PBEsol on r2SCAN+rVV10 geometries gives aluminum substituted on the hafnium site at the 180° domain wall on (100) in ferroelectric Pca2_1 HfO2 (tetragonal order retained and polar layers in registry across the DW, defect charge -1, site (0.5, 0, 0.5) of the nonpolar reference cell, 1 defect/51 Å² of DW, DW propagation by intra-tetrahedral O displacement) (remark: not checked against measurements; the wall slides freely from some places; the fixed cell favours places midway through a step; depends on the cell's width; uncorrected for its images' field, which can attract the wall) an overall DW propagation barrier across the defect site (easier direction) of 0.747 eV and a largest overall uphill energy for the domain wall to get past the defect, harder of the two directions of 0.750 eV.
PBEsol on r2SCAN+rVV10 geometries predicts that an La_Zr–V_O pair at the 180° domain wall lying in the (100) plane of the polar o-phase (Pca2₁) of ZrO2 (with the tetragonal pattern reversed and the polar layers in register, charge +1, defect at (0, 0, 0) and (0.25, -0.25, -0.25) of the non-polar parent's cell, 3-fold O site, one defect per 51 Å² of wall, wall moving with oxygen crossing the cation plane) (remark: not checked against measurements; the wall slides freely from some places; uncorrected for its images' field, which can attract the wall) has an overall DW propagation barrier across the defect site (easier direction) of 0.951 eV and a largest overall uphill energy for the domain wall to get past the defect, harder of the two directions of 1.151 eV.